Calculated properties

| Compound | Space group | Case | Theory | DOS near EF (about ±0.4 eV) [states/eV per atom] |
|---|---|---|---|---|
| SnPt2Se6 | P-3m1 | antimony on the selenium site (Sb_Se) (site 2 of 3), 16.7% Sb doping | optB88-vdW | 0.279 |